Computed values

r2SCAN+D3 predicts that A15 Nb3Ir has a longitudinal sound speed of 5.82 km s⁻¹, a v_T of 3.14 km s⁻¹ and a Debye temperature of 403 K. When it is measured, the Debye temperature is 409 K (A15).